ZrSi on Si(110), with segregated Sn by r2SCAN with HSE06 band edges (remark: this method failed its lab check) → n-type SBH 0.38 eV, p-type SBH 0.74 eV
CaAu5 on β-Ga2O3(100) by r2SCAN with HSE06 band edges (remark: this method failed its lab check) → n-type SBH 0.32 eV, p-type SBH 3.87 eV
NaTl-type LiGa(110) on orthorhombic CaTiO₃(100) by r2SCAN+rVV10 with HSE06 band edges (remark: this method failed a lab check: a barrier's change between two metals on one substrate) → n-type SBH 0.20 eV, p-type SBH 3.73 eV
TiSi/Si(110), with segregated O by r2SCAN with HSE06 band edges (remark: this method failed its lab check) → n-type SBH 0.42 eV, p-type SBH 0.70 eV
film of Y₂O₃ on GaN by r2SCAN with hybrid band edges (remark: a learned potential made the glass; this method failed a lab check: barrier for electrons) → conduction band lineup (insulator measured from the semiconductor) 1.429 eV
Ti3Pd5 on AlN(10-10) by r2SCAN with HSE06 band edges (remark: this method failed its lab check) → n-type SBH 2.97 eV, p-type SBH 2.64 eV
hexagonal Zr₃Al₃C₅(0001) on rhombohedral MoS₂(0001) by r2SCAN+rVV10 with HSE06 band edges (remark: this method failed a lab check: a barrier's change between two metals on one substrate) → n-type SBH 0.52 eV, p-type SBH 0.89 eV
TaPd₂/H-terminated diamond(110) by r2SCAN with HSE06 band edges (remark: this method failed its lab check) → n-type SBH 4.84 eV, p-type SBH 0.46 eV
single-layer ZrSe₂ on a PtTe₂ electrode by r2SCAN+rVV10 with HSE06 band edges (remark: this method failed a lab check: a barrier's change between two contacts, against spectra) → n-type SBH 0.226 eV, p-type SBH 0.817 eV
Hf2Ga on Ge(111) by r2SCAN with HSE06 band edges (remark: this method failed its lab check) → n-type SBH 0.45 eV, p-type SBH 0.20 eV
LaSn₃/diamond(001) by r2SCAN with HSE06 band edges (remark: this method failed its lab check) → n-type SBH 4.34 eV, p-type SBH 0.95 eV
Cr₃Ge/In₂AsP(001) by r2SCAN with HSE06 band edges (remark: this method failed its lab check) → n-type SBH 0.12 eV, p-type SBH 0.63 eV